Computed values

O_i near the SiO2/Si0.75Ge0.25(001) interface, Si0.75Ge0.25 strained to Si (Si0.75Ge0.25 side of interface 2, 0.8 Å in, coordinated by 2 Si when charged 0 and by 2 Si when charged -2) was studied in r2SCAN meta-GGA (remark: one site in one model; one charge is only metastable; its rebonding leaves an atom further out short of a bond; the same calculation in HSE06 missed its lab check), where its ε(0/-1) − E_VBM, Si0.75Ge0.25 equals 4.13 eV and its ε(0/-2) − E_VBM, Si0.75Ge0.25 equals 2.10 eV.